Simulation summary

* Am1 Cs1 Cu1 S3 in Cmcm, no. 63: r2SCAN+rVV10 average Bader volume of Cs 35.9 Å^3, average Bader volume of Cu 13.3 Å^3, average Bader volume of Am 18.6 Å^3, average Bader volume of S 29.3 Å^3
* In2 Sr2 Zn1 in Amm2, no. 38: DFT-r2SCAN average Bader volume of Sr 21.6 Å^3, average Bader volume of Zn 27.1 Å^3, average Bader volume of In 39.7 Å^3
* C17H17BrO4 in P-1: r2SCAN+rVV10 average Bader volume of C 9.7 Å^3, average Bader volume of H 6.6 Å^3, average Bader volume of O 15.4 Å^3, average Bader volume of Br 36.4 Å^3
* Fe8 Nb1 W3 in P3m1, no. 156: DFT-r2SCAN average Bader volume of Nb 13.8 Å^3, average Bader volume of W 17.0 Å^3, average Bader volume of Fe 11.6 Å^3
* Ag12 Al1 Au6 in R-3, no. 148: DFT-r2SCAN average Bader volume of Ag 17.5 Å^3, average Bader volume of Au 20.1 Å^3, average Bader volume of Al 7.5 Å^3
* In3 La12 Sn1 in P4/mmm, no. 123: DFT-r2SCAN average Bader volume of La 29.8 Å^3, average Bader volume of In 41.1 Å^3, average Bader volume of Sn 41.8 Å^3
* Cu1 La1 P1 in P-6m2, no. 187: DFT-r2SCAN average Bader volume of La 22.1 Å^3, average Bader volume of Cu 15.8 Å^3, average Bader volume of P 22.5 Å^3
* Co1 Ge1 Mg1 Rh1 in F-43m, no. 216: DFT-r2SCAN average Bader volume of Mg 4.8 Å^3, average Bader volume of Co 13.8 Å^3, average Bader volume of Rh 19.4 Å^3, average Bader volume of Ge 15.1 Å^3
* Ag3 Cl8 Ru1 in C222, no. 21: r2SCAN+rVV10 average Bader volume of Ag 18.1 Å^3, average Bader volume of Ru 12.5 Å^3, average Bader volume of Cl 27.1 Å^3
* In3 La2 Pd1 in Pmm2, no. 25: DFT-r2SCAN average Bader volume of La 24.3 Å^3, average Bader volume of Pd 26.4 Å^3, average Bader volume of In 29.1 Å^3
* Ba1 Pa1 S4 Tl1 in I4mm, no. 107: r2SCAN+rVV10 average Bader volume of Tl 33.7 Å^3, average Bader volume of Ba 29.6 Å^3, average Bader volume of Pa 18.0 Å^3, average Bader volume of S 33.0 Å^3
* Cr5 Ni5 Rh2 in C2/m, no. 12: DFT-r2SCAN average Bader volume of Cr 10.5 Å^3, average Bader volume of Ni 12.3 Å^3, average Bader volume of Rh 15.6 Å^3
* C11H17NO in C2, no. 5: r2SCAN+rVV10 average Bader volume of C 9.9 Å^3, average Bader volume of H 6.4 Å^3, average Bader volume of O 15.7 Å^3, average Bader volume of N 9.6 Å^3
* Hg1 O8 Sr1 Tc2 in P-3m1, no. 164: r2SCAN+rVV10 average Bader volume of Sr 17.3 Å^3, average Bader volume of Hg 37.5 Å^3, average Bader volume of Tc 11.6 Å^3, average Bader volume of O 19.8 Å^3
* La1 Pd2 Sb2 Sr1 in P6_3/mmc, no. 194: r2SCAN+rVV10 average Bader volume of Sr 19.8 Å^3, average Bader volume of La 22.6 Å^3, average Bader volume of Pd 25.5 Å^3, average Bader volume of Sb 31.6 Å^3
* BaCaHgP2 in Cmc21: r2SCAN+rVV10 average Bader volume of Ba 28.0 Å^3, average Bader volume of Ca 13.7 Å^3, average Bader volume of Hg 25.4 Å^3, average Bader volume of P 31.5 Å^3
* B1 Mg3 N3 in P6_3/mmc, no. 194: DFT-r2SCAN average Bader volume of Mg 5.4 Å^3, average Bader volume of B 3.2 Å^3, average Bader volume of N 22.4 Å^3
* PbWO4-III in P21/c: DFT-r2SCAN average Bader volume of Pb 21.3 Å^3, average Bader volume of W 9.1 Å^3, average Bader volume of O 13.5 Å^3
* F9 O3 V4 in P1, no. 1: r2SCAN+U average Bader volume of V 7.2 Å^3, average Bader volume of O 15.1 Å^3, average Bader volume of F 13.9 Å^3
* Ba2 Ge1 O4 in P2_1/c, no. 14: DFT-r2SCAN average Bader volume of Ba 26.2 Å^3, average Bader volume of Ge 8.5 Å^3, average Bader volume of O 18.7 Å^3
* Cs1 Pd1 Rb1 S2 in Imm2, no. 44: r2SCAN+rVV10 average Bader volume of Cs 33.2 Å^3, average Bader volume of Rb 27.1 Å^3, average Bader volume of Pd 20.9 Å^3, average Bader volume of S 27.7 Å^3
* Au3 Nb1 Ti4 in P4/mmm, no. 123: DFT-r2SCAN average Bader volume of Ti 11.2 Å^3, average Bader volume of Nb 20.6 Å^3, average Bader volume of Au 24.0 Å^3
* Hf1 Sc1 Zn1 in I4mm, no. 107: DFT-r2SCAN average Bader volume of Sc 12.9 Å^3, average Bader volume of Hf 24.1 Å^3, average Bader volume of Zn 22.6 Å^3
* Ni1 O6 Rh1 Sr3 in R-3c, no. 167: r2SCAN+U average Bader volume of Sr 15.8 Å^3, average Bader volume of Ni 10.8 Å^3, average Bader volume of Rh 10.4 Å^3, average Bader volume of O 13.0 Å^3
* La5Ru3Ga2 in I213: DFT-r2SCAN average Bader volume of La 24.1 Å^3, average Bader volume of Ru 26.6 Å^3, average Bader volume of Ga 21.3 Å^3
* F9 H3 Sn1 in Cc, no. 9: r2SCAN+rVV10 average Bader volume of Sn 9.3 Å^3, average Bader volume of H 0.9 Å^3, average Bader volume of F 14.8 Å^3
* Fe1 P1 Zr2 in P2_1/m, no. 11: DFT-r2SCAN average Bader volume of Zr 14.9 Å^3, average Bader volume of Fe 18.1 Å^3, average Bader volume of P 20.6 Å^3
* Rh5 Ru4 V4 in I4/m, no. 87: DFT-r2SCAN average Bader volume of V 9.4 Å^3, average Bader volume of Ru 15.3 Å^3, average Bader volume of Rh 15.4 Å^3
* La2 N6 P2 Sr1 in P-1, no. 2: DFT-r2SCAN average Bader volume of Sr 16.5 Å^3, average Bader volume of La 19.8 Å^3, average Bader volume of P 5.6 Å^3, average Bader volume of N 17.1 Å^3
* Pd8Bi2As in C2/m: DFT-r2SCAN average Bader volume of Pd 16.7 Å^3, average Bader volume of Bi 20.1 Å^3, average Bader volume of As 14.1 Å^3
* Al1 La2 Zn7 in P-4m2, no. 115: DFT-r2SCAN average Bader volume of La 23.1 Å^3, average Bader volume of Zn 19.1 Å^3, average Bader volume of Al 15.2 Å^3
* Ba1 In1 Ir1 Sn1 in R3m, no. 160: DFT-r2SCAN average Bader volume of Ba 30.2 Å^3, average Bader volume of Ir 29.3 Å^3, average Bader volume of In 27.7 Å^3, average Bader volume of Sn 26.4 Å^3